buckled-dimer Si0.5Ge0.5(100)p(2×2) surface without adsorbates, Cl atom (bonded to Mo) of intact adsorbed MoO2Cl2, adsorption density 0.82 nm⁻² by r2SCAN+rVV10 (remark: one random arrangement of the alloy; at best metastable, as a reacted form is lower) => Cl–Mo bond length 2.29 Å, z coordinate relative to the highest non-hydrogen atom of the slab without adsorbate 3.6 Å